DFT results

## β-Si3N4 (space group P63/m), B on Si's site next to C on N's site, in its lowest form at each charge
DD-r²SCAN results
remark: not checked against measurements
lowest eigenvalue of the elastic dipole tensor in charge state 0 (positive for lattice expansion): -25.3 eV
middle principal value of the elastic dipole tensor Pij at q = 0 (positive = expands the crystal): -2.6 eV
largest principal value of the elastic dipole tensor in charge state 0 (positive for lattice expansion): -1.3 eV

## Si(111):H with one H per top Si, etch step (*Si)SiH(OH)2 → *SiH + Si(OH)2(g) (Si(OH)2 leaving), cell area 1.15 nm²
transition-state theory on r²SCAN+rVV10 results
remark: this method missed its lab check on barriers
base-10 logarithm of the rate constant over the barrier, in s⁻¹, at 25 °C: -22.1
base-10 logarithm of the rate constant over the barrier, in s⁻¹, at 250 °C: -7.1
base-10 logarithm of the rate constant over the barrier, in s⁻¹, at 600 °C: 1.0